Computed values

Compound, Functional, Remark, Result
amorphous Si66La34 oxynitride with 15% N, r²SCAN+rVV10, a learned potential made the glass; this method failed its lab check; its conductivities tend to be low, vibrational thermal conductivity at 100 K in the Allen–Feldman model 0.353 W/(m·K); vibrational thermal conductivity at 150 K in the Allen–Feldman model 0.480 W/(m·K); vibrational thermal conductivity at 200 K in the Allen–Feldman model 0.571 W/(m·K); vibrational thermal conductivity at 250 K in the Allen–Feldman model 0.637 W/(m·K); vibrational thermal conductivity at 400 K in the Allen–Feldman model 0.753 W/(m·K); vibrational thermal conductivity at 500 K in the Allen–Feldman model 0.795 W/(m·K)
"a-Ta2O5-Al2O3-ZrO2-BaO (29.3 mol% ZrO2, 14.6 mol% Al2O3 and 8.1 mol% BaO, balance Ta2O5)", r²SCAN+rVV10, a learned potential made the glass, high-frequency dielectric constant ε_∞ 4.01; ε_s 17.8